Computed values

With r²SCAN+rVV10, we obtain for the reaction Ru(tmm)(CO)3 → Ru(tmm)(CO)2* + CO* (Ru(tmm)(CO)3 = tricarbonyl(trimethylenemethane)ruthenium) at a full inhibitor layer of aniline (bound by aniline → C6H6N* + ½ H2; 3.7 per nm²), less one molecule per cell, on clean Cu(110) (1.08 nm² cell) (remark: the inhibitors move aside, over an unknown barrier) a r‡(Ru–C) for the reacting atoms of 2.70 Å, a r‡(Ru–Cu) for the reacting atoms of 2.58 Å and a r‡(C–Cu) for the reacting atoms of 1.83 Å.